2H-WS2 (P63/mmc) with Os on 4.17% of the W sites (7.7×10²⁰ cm⁻³) (bulk layered crystal, periodic array of neutral dopants, at the undoped r2SCAN+rVV10 lattice, site symmetry mm2) was studied in r2SCAN+rVV10 (remark: not checked against measurements), where its average distance from Os to its nearest neighbors equals 2.386 Å, its length of the shortest bond to osmium equals 2.325 Å, its longest bond distance from Os to its first coordination shell equals 2.416 Å, its displacement of the Os atom from its ideal lattice site equals 0.29 Å, its ⟨dNN⟩ of the replaced atom in the pure host equals 2.409 Å and its average linear lattice expansion if the cell were free to relax equals 0.037 %.